Formula, Symmetry, System, Theory, Remark, E_vac − E_CBM [eV]
arsenic trioxide, C2, "2D slab, 1L", HSE12s, -, 1.42
magnesium lead selenide MgPb₂Se₃, P-3m1, "(10-10) facet, 10.8 Å slab", DFT (PBEsol), -, 3.86
wurtzite magnesium sulfide(11-20) slab, -, 10.1 Å slab, hybrid DFT (HSE06), -, 2.63
SrPo, Fm-3m, "(001) surface, 16.9 Å film", DFT (r2SCAN), -, 2.44
CsBH4, F-43m, "(001) surface, 14.4 Å film", hybrid DFT (HSE06), -, 0.62
MgSb₂F₈, -, "neutral vacant Sb site (VSb) in a sheet, supercell size: 33 atoms", DFT (PBEsol), -, 7.26
GaAl4As5, I-4m2, "(100) surface, 6.0 Å film", hybrid DFT (HSE06), -, 4.84
ceria, -, "(111)-oriented film, approx. thickness 9 Å, S instead of the outermost O", MS0, -, 6.54
Cd₂OSe(110) slab, Cmc2₁, 7.2 Å slab, hybrid DFT (HSE06), "doubtful: the cells may differ in a second way, such as a distortion that only some of them made, so their differences needn't come from the stated change", 4.27
Cd₃ZnS₃Se(010) slab, Cm, 10.2 Å slab, r2SCAN+D3(BJ), -, 4.01
ruthenium indium oxide RuInO₄, P2/c, "(001) facet, 5.2 Å slab", DFT (r2SCAN), not the ground state, 5.47
Sr₂ScO₃Cl(100) slab, P4/nmm, 10.2 Å slab, vdW-DF2, -, 1.49
calcium aluminum telluride CaAl₂Te₄, -, "(100)-oriented film, ≈12-Å-thick layer, indices in the ordered crystal's lattice basis", MS-B86bl, -, 3.63
ullmannite-type IrSbSe(001) slab, -, 9.3 Å slab, DFT (PBEsol), -, 4.76
cadmium mercury zinc sulfide Cd₂HgZn₂S₅, Cm, "(010) facet, 7.9 Å slab", DFT (LDA), -, 4.48
NiV2O6, Amm2, "(010) surface, 5.3 Å film", DFT (r2SCAN), -, 6.06
KSnBr3, Cmcm, "(100) surface, 6.4 Å film", hybrid DFT (HSE06), -, 2.68
mercury zinc selenide HgZnSe₂, I-42d, "(110) facet, 8.3 Å slab", N12-SX, -, 3.94
Tl2CO3, C2/m, "(001) surface, 12.8 Å film", TM, -, 2.72
lead cadmium telluride Pb₃CdTe₄, R-3m, "(11-20) facet, 11.2 Å slab", SOGGA, -, 4.01
ZnGa₄As₄S(11-20) slab, R3m, 7.9 Å slab, hybrid DFT (HSE06), -, 3.69
CaTlTeI, R3m, "sheet, 1 layer", DFT (LDA), doubtful, 3.74
Pb₄SnSSe₄(100) slab, I4/m, 9.5 Å slab, EV93, -, 2.92
bismuth rhodium bromide BiRhBr₆, -, 2D slab, HSE03, -, 4.56